Simulation summary

## HfZrO4 [Pc], C on O's site next to Ti on Hf's site, polar orthorhombic phase, Hf and Zr in alternate (001) planes, charge -1, spin 1/2, on the O site with 2 Hf and 1 Zr at a mean 2.11 Å, about C1 symmetry, nucleus: O with 2 Hf at 2.04 to 2.15 Å and 1 Zr at 2.15 Å, 2.72 Å from the atom with the most spin
hybrid DFT (HSE06) results
remark: this charge is never the stable one
principal component of A(¹⁷O) with the smallest absolute value: -11.5 MHz
principal component of A(¹⁷O) with the second-largest magnitude: -11.5 MHz
largest-magnitude principal value of the ¹⁷O hyperfine tensor: -30.6 MHz
core contribution to the ¹⁷O Fermi contact term: 5.03 MHz

## α-alumina [R-3c, No. 167], Be(Al), charge +1, spin 1, about C1 symmetry, nucleus: O with 3 Al at 1.81 to 1.86 Å, 2.63 Å from the atom with the most spin
hybrid DFT (HSE06) results
principal component of A(¹⁷O) with the smallest absolute value: 0.14 MHz
principal component of A(¹⁷O) with the second-largest magnitude: -2.12 MHz
largest-magnitude principal value of the ¹⁷O hyperfine tensor: -12.6 MHz
core contribution to the ¹⁷O Fermi contact term: 3.89 MHz